With HSE06, we obtain for Be on B's site next to Be on B's site in h-BN (P63/mmc) (at the measured lattice, charge +1, spin 3/2, about C1 symmetry, nucleus: B with 3 N at 1.43 to 1.45 Å, 1.43 Å from the atom with the most spin) (remark: in a test radical the isotropic part was over 25% off the all-electron value) a principal ¹¹B hyperfine value (smallest in size) of -6.04 MHz, a principal ¹¹B hyperfine value (middle in size) of -9.68 MHz, a principal ¹¹B hyperfine value (largest in size) of -10.7 MHz and a core-polarization part of the isotropic ¹¹B hyperfine coupling of 0.81 MHz.